Simulation summary

We ran PBEsol ΔSCF on r2SCAN+rVV10 geometries on a Si atom (in C4H11NSi; bonded to N and 2 C, and to O of the surface) of the adsorbed product of the step O-SiMe2(NMe2)* + H → O-SiMe(NMe2)(CH2)* + H2 (earlier: SiMe2(NMe2)2 binds at O-H and loses NMe2 as HNMe2) on (101) surface of α-cristobalite SiO2 with a single-silanol density of 4.9 nm⁻² (θ = 0.61 nm⁻²) (remark: not checked against measurements; the product may have lower forms) and found that its Si 2p3/2 core-electron binding energy shift (ΔCEBE) relative to Si attached to 2 N and 2 C in gaseous (Me2N)2SiMe2 is 1.12 eV.
When the reaction Al(CH3)(Cp)* → Al(Cp)* + CH3* on Al/Sc-terminated Al3Sc(111) is calculated with r2SCAN+rVV10//rev-vdW-DF2 (remark: the same calculation in rev-vdW-DF2 missed its lab check), the ETS − EIS, with the adsorbed reactant as initial state is 0.63 eV.
We ran LDA on r2SCAN+rVV10 geometries on a metal-ferroelectric-metal stack of (001)-oriented P4mm PbTiO3 and Pt(001) electrodes at zero bias (17 cation planes thick, ending in PbO, fcc Pt strained to fit the film, abrupt single-domain model, with Ca in place of all the outermost cations at its top interface, polarized toward the top interface) (remark: not checked against measurements; carriers spilled into the film in r2SCAN+rVV10, so barriers and fields reflect a pinned band edge, not the interface) and found that its n-type Schottky barrier shift at the top interface with respect to the stoichiometric case is -1.02 eV.
We ran PBE0-D3(BJ)//ωB97X-D3(BJ) on the dissociative attachment of a free electron to RhHF2 (gas phase, products RhF2⁻ and H) (remark: not checked against measurements) and found that its thermodynamic energy threshold E_thr at 0 K is -0.40 eV.
We ran B2GP-PLYP-D3(BJ)//ωB97X-D3(BJ) on the gas-phase ion-pair formation e⁻ + HfEt → Hf⁺ + C2H5⁻ + e⁻ (remark: not checked against measurements; an atom's spin-orbit lowering may be too small) and found that its thermodynamic energy threshold E_thr at 0 K is 9.56 eV.
When interstitial C near the interface of SiO2 with the polar 4H-SiC faces, (0001) and (000-1) (6.8 Å into 4H-SiC from interface 1 (Si-face (0001), SiO2/4H-SiC), 1 C + 2 Si bonds at q = +2, 1 C + 3 Si bonds at q = -2) is calculated with HSE06 (remark: one site in one model; this method missed its lab check; includes rebonding), the E_vert(0 → -1) − EV in 4H-SiC is 3.35 eV, the ionic relaxation energy in charge state -1 after a vertical transition from charge state 0 is 0.97 eV, the E_vert(-1 → 0) − EV in 4H-SiC is 1.55 eV, the ionic relaxation energy in charge state 0 after a vertical transition from charge state -1 is 0.84 eV and the offset ΔQ of the potential energy minima in the configuration coordinate diagram, 0/-1 is 11.8 amu^½ Å.
When Ir(cod) adsorbed on Ir(211) (cod: 1,5-cyclooctadiene) is calculated with r2SCAN+rVV10//rev-vdW-DF2 (remark: the same calculation in rev-vdW-DF2 missed its lab check), the formation energy E_f with respect to solid iridium and gaseous CH4 and H2 is 5.85 eV.
We ran r2SCAN on the P6₃mc phase of ZnO with 2.08% of its zinc atoms replaced by zirconium (8.8×10²⁰ cm⁻³) (periodic dopants in charge state q = 0, undoped lattice parameters from r2SCAN, w/o SOC) (remark: not checked against measurements) and found that its dopant-induced VB edge shift (host-core reference) is -0.010 eV, its unfolded weight at the valence band edge Ev is 87 %, its Zr character at the top of the valence band is 0.1 %, its CBM energy of the doped crystal relative to the pristine CBM, after alignment at the host cores is -0.031 eV, its Bloch spectral weight of the CB edge is 98 % and its zirconium character of the conduction band edge is 0.8 %.
When a Hf atom (in Cl3Hf; bonded to 3 Cl, and to 3 O of the surface) of the adsorbed product of the step O-H* + HfCl4 → O-HfCl3* + HCl on silicon (111) surface with one OH bonded to every outermost atom (θ = 0.87 nm⁻²) is calculated with HSE06 ΔSCF on r2SCAN+rVV10 geometries (remark: its lab check passed, but had no case like this; an idealized termination; its calibration, in a metal, may not carry over; the product may have lower forms; less sure, as electrons probably drifted into a level that the hole pulls down; less sure for a transition metal in a compound), the Hf 4f7/2 binding energy (referenced to the vacuum level of the adsorbate-free surface, calibrated to one measured line) is 21.40 eV.
When Al_Ti at the (111) CTB with a cation twin plane in cubic titanium mononitride [Fm-3m, #225] is calculated with RPBE on r2SCAN geometries (remark: not checked against measurements), the E_seg at the site nearest the fault plane, negative for binding is 1.048 eV and the ΔE_seg (most favorable site near the fault, negative = segregation favored) is -0.107 eV.
When an In atom (neighbours O at 2.05, 2.12, 2.18, 2.19 and 2.22 Å; nearest metal Zn at 3.06 Å; 4.6 Å from the defect) at an O vacancy holding one H (charge 0; as H on metal; the missing O was bonded to 3 In; nearest metals In at 2.1 Å, In at 2.1 Å, In at 2.2 Å, Zn at 2.9 Å and Ga at 3.5 Å) in InGaZnO4 (amorphous, quench rate = 3 K/ps) is calculated with LAK on r2SCAN geometries (remark: not checked against measurements; a learned potential made the glass; it may ionize in a larger cell; the isotropic part lacks core polarization; this form is never the stable one in HSE06), the isotropic hyperfine parameter a for In-115 is 145 MHz, the ¹¹⁵In hyperfine interaction along the principal axis of weakest coupling is 141 MHz, the ¹¹⁵In A-tensor principal value (middle by absolute value) is 142 MHz and the largest-magnitude eigenvalue of the In-115 hyperfine matrix is 154 MHz.
We ran HSE06 (partly with r2SCAN force constants) + T-matrix and Boltzmann transport on a Zr_{Si} center in beta-silicon nitride [P6_3/m, #176] (defect charge q = 0, n_def = 1 × 10^20 cm^-3, orientation-averaged) (remark: the same calculation in r2SCAN missed its lab check; may not be converged in the phonon mesh; this method makes the pure crystal's conductivity far too high) and found that its LTC at 300 K with a 20 nm boundary MFP is 16.9 W/m·K, its LTC at 300 K with a 100 nm boundary MFP is 29.1 W/m·K and its LTC at 300 K with a 1000 nm boundary MFP is 43.4 W/m·K.
We ran r2SCAN on a Ga atom (neighbours O at 1.93, 1.95, 1.98 and 2.02 Å; H at 1.56 Å; nearest metal Ga at 3.01 Å; 1.56 Å from the defect) at interstitial H (charge -1; as H on metal; nearest metals Ga at 1.6 Å, Zn at 2.5 Å, Ga at 2.7 Å, In at 2.9 Å and In at 3.3 Å) in amorphous mixed oxide of indium, gallium and zinc in the atomic proportions 1:4:1 (remark: not checked against measurements; a learned potential made the glass; usually not the lowest form at this charge; without the cell's charged background, about 0.2 eV higher per unit of positive charge; with the core hole its sign may differ) and found that its Ga 1s XPS binding energy shift (initial-state approximation) referenced to the mean of all Ga sites in the defect-free film is -0.19 eV and its Ga 1s binding energy shift without final-state effects, relative to the same atom in the absence of the defect is -0.76 eV.
When an O atom (bonded to 2 In, 1 Ga and 1 Zn; 2.69 Å from the defect) at interstitial H (charge -1; as a hydroxyl; nearest metals Zn at 2.4 Å, In at 2.7 Å, Ga at 2.7 Å, Zn at 2.7 Å and In at 2.8 Å) in amorphous mixed oxide of indium, gallium and zinc in the atomic proportions 1:3:2 is calculated with r2SCAN (remark: such values missed their lab check; a learned potential made the glass; metals trap two of the electrons, and in HSE06 such forms are almost never as stable as charge +1; includes a lasting rearrangement of the glass; the sign means little, as η is near 1), the ¹⁷O quadrupole coupling C_Q (eQV_zz/h) is 3.09 MHz and the quadrupolar asymmetry is 0.91.
When the gas-phase dissociation AuF → Au + F is calculated with PBE0-D3(BJ)//ωB97X-D3(BJ) (remark: not checked against measurements), the bond cleavage energy at 0 K is 2.89 eV.
We ran ωB97M-V//r2SCAN+rVV10 on the reaction In* + 3 HCl(g) + 2 N2H4(g) → In vacancy holding 3 H + InCl3(N2H4)2(g) at a top In atom (originally bonded to 5 O) on bare bixbyite In2O3(111) (1.78 nm² cell) (remark: not checked against measurements) and found that its total reaction energy per atom removed is -3.71 eV.
We ran r2SCAN on Si on Hf's site paired with one Hf vacancy in Hf2Si [I4/mcm] (remark: not checked against measurements; a lower path may exist) and found that its saddle-point volume minus initial-state volume for a basal-plane jump is 3.8 Å3, its Vineyard attempt frequency in the basal plane is 8.9 THz and its unstable-mode frequency (magnitude) at the saddle point for a jump in the ab plane is 0.8 THz.
When the reaction Ni(tmeda)Cl2* + H* → Ni(tmeda)Cl* + HCl* on Si-terminated NiSi2(111) (tmeda: tetramethylethylenediamine) is calculated with optB88-vdW//rev-vdW-DF2 (remark: the same calculation in rev-vdW-DF2 missed its lab check; a lower path, on which other bonds change too, may exist; only an estimate, as no saddle converged; further bonds break past the saddle), the ETS − EIS, with the reactants adsorbed separately as the initial state is 0.81 eV.
When bis(ethylcyclopentadienyl)ruthenium adsorbed on a full inhibitor layer of ethanol (bound by EtOH → C2H5O* + ½ H2; 5.4 per nm²), less one molecule per cell, on bare (0001) face of cobalt (cell footprint 1.47 nm²) is calculated with r2SCAN+rVV10 (remark: not checked against measurements; the reference layer relaxed to a lower form), the E_ads of the molecule (negative = bound) is -0.60 eV.
When vacancies created by randomly removing N atoms in cubic tantalum mononitride [Fm-3m, #225] (N-site fraction 24%, overall site fraction 12.0/100, no phonons, direction-averaged) is calculated with LDA + Kubo-Greenwood on PBEsol geometries (remark: not checked against measurements; the perfect host distorts too; part may come from the host's own distortion), the residual electrical resistivity is 144 μΩ·cm and the ratio of residual resistivity ρ0 to defect content is 12 μΩ cm per % of sites.
We ran TASK on V_O defect in the interface region of a-SiO2 on a-InGaZnO4 (5.6 Å from interface 1 in a-SiO2, coordinated by 2 Si) (remark: one site in one model; not converged with the cell's size; the same calculation in HSE06 missed its lab check) and found that its spacing of the (q/q−1) and (q+1/q) charge transition levels, U_eff = ε(q/q−1) − ε(q+1/q), at q = +1 is 0.05 eV.
When (111) cleavage with W replacing Cu atoms at the fracture plane in cubic copper [Fm-3m, #225] (4.52 W atoms/nm² (1 per 4 primitive surface cells), charge-neutral supercell, cleaved between atomic layers 2.06 Å apart) is calculated with r2SCAN (remark: not checked against measurements), the relaxed work of separation W_sep (both surfaces combined) is 3.39 J/m^2.
When P21/c ZrO2 with 9.38% of the cations replaced by Ba, charge-balanced by O vacancies at 4.69% site concentration (0 GPa, Zr29Ba3O61 quasirandom supercell, single configuration) is calculated with LDA, the average low-frequency dielectric constant at constant strain is 20.0, the lowest principal static dielectric constant at constant strain is 16.8, the intermediate principal value of the clamped static dielectric tensor is 21.2 and the highest principal static relative permittivity at constant strain is 21.9.
When an In atom (bonded to 6 O; 2.88 Å from the defect) at interstitial H (charge +1; as a hydroxyl; nearest metals In at 2.7 Å, In at 2.7 Å, Ga at 2.8 Å, In at 2.8 Å and In at 2.9 Å) in amorphous oxide of In and Ga in the atomic ratio 1:1 is calculated with r2SCAN (remark: such values missed their lab check, which had only other elements; a learned potential made the glass; includes a lasting rearrangement of the glass), the ¹¹⁵In quadrupolar coupling constant C_Q is -176 MHz and the quadrupolar asymmetry is 0.31.
We ran LAK on r2SCAN geometries on an O atom (neighbours Ga at 1.91 Å (which has 4 O), Ga at 1.94 Å (4 O), In at 2.27 Å (6 O), In at 2.32 Å (5 O); 3.5 Å from the defect) at an O vacancy (charge +1; the missing O was bonded to 1 In, 1 Ga and 1 Zn; nearest metals Ga at 1.9 Å, Zn at 2.0 Å, In at 2.6 Å, In at 3.1 Å and Ga at 3.4 Å) in amorphous mixed oxide of indium, gallium and zinc in the atomic proportions 1:2:1 (remark: not checked against measurements; a learned potential made the glass; this form is never the stable one in HSE06) and found that its ¹⁷O isotropic hyperfine coupling constant is -80.0 MHz, its oxygen-17 principal hyperfine parameter A of smallest magnitude is -70.0 MHz, its ¹⁷O hyperfine principal value (intermediate in magnitude) is -70.0 MHz and its largest-magnitude ¹⁷O A-tensor principal component is -99.0 MHz.
When cubic platinum dialuminide [Fm-3m, #225] (cubic fluorite, shear plane (001), shear direction [100], all other σij = 0) is calculated with PBEsol (remark: past the first instability in r2SCAN), the true stress in shear at 9.6% strain is 3.15 GPa, the true stress in shear at 10.5% strain is 3.08 GPa and the true stress in shear at 14% strain is 1.46 GPa.
We ran binary-encounter-Bethe (BEB) theory on Hartree-Fock orbitals with an ωB97M-V threshold on gaseous Ta(O)H2 (name: dihydridooxotantalum) (remark: not checked against measurements; Hartree-Fock's electronic state may differ from DFT's) and found that its peak value of the total electron ionisation cross-section Q_ion is 6.84 Å² and its electron energy at the peak of the ionisation cross section is 74 eV.
We ran TASK on O vacancy close to the Ge(001)/GeO2 interface (0.8 Å from interface 2 into the Ge, bonded to 2 Ge atoms) (remark: one site in one model; one charge is only metastable; not converged with the cell's size; the same calculation in HSE06 missed its lab check) and found that its 0/-1 trap level above the germanium valence band edge is 0.84 eV and its -1/-2 trap level above the germanium valence band edge is 0.91 eV.
When the B step (close-packed, with a triangular microfacet) on the (111) surface of Al [Fm-3m] (unreconstructed, one layer high, from the vicinal (775) surface with terraces 15.6 Å wide, mean over the Al atoms with 9 neighbours within 3.41 Å) is calculated with PBEsol, the outward relaxation perpendicular to the vicinal surface relative to the bulk-terminated position is 0.03 Å and the average relative bond-length change Δd/d_bulk is -0.3 %.
When gaseous SeH(OtBu) (name: (tert-butoxo)hydridoselenium) is calculated with r2SCAN-D4//ωB97X-D3(BJ) (remark: not checked against measurements), the VIE is 8.64 eV, the adiabatic EA is 0.90 eV and the anion vertical detachment energy is 2.26 eV.
When HN(CH3)2* → N(CH3)2* + H* on Al/Co-terminated CoAl(110) is calculated with harmonic transition-state theory on rev-vdW-DF2 (remark: this method missed its lab check on barriers), the log₁₀ of the forward rate constant kf (s⁻¹) at 200 °C is 5.0, the log₁₀ of the forward rate constant kf (s⁻¹) at 300 °C is 6.5, the log₁₀ of the forward rate constant kf (s⁻¹) at 400 °C is 7.5, the log10 of the reverse reaction rate per site in s⁻¹ at unit coverages and 300 °C is 2.0 and the log10 of the probability of reaction per surface impingement from the gas at 300 °C is -2.0.
We ran PBEsol on vacancies created by randomly removing Si atoms in orthorhombic titanium monosilicide [Pnma, #62] (3.1 defects per 100 lattice sites, i.e. 6% of the Si sublattice) and found that its shortest Si–Si distance is 2.36 Å, its closest Si···Ti contact is 2.50 Å and its shortest Ti–Ti distance is 3.07 Å.